Simulation summary

Calculations on the reaction Sc(N(CH3)2)3* → Sc(N(CH3)2)2* + N(CH3)2* on Al/Sc-terminated Al3Sc(111) precovered with 3.4 CH3CH(CH2)CH3 per nm² (supercell area of 2.03 nm²) with rev-vdW-DF2 (remark: the saddle has no imaginary mode on a rigid slab) yield a stretched Sc-C bond length in the TS geometry (bond breaking) of 2.98 Å, a net adsorbate charge at the transition state from Bader analysis of -0.45 e and a ZPE correction to the forward barrier of 0.06 eV.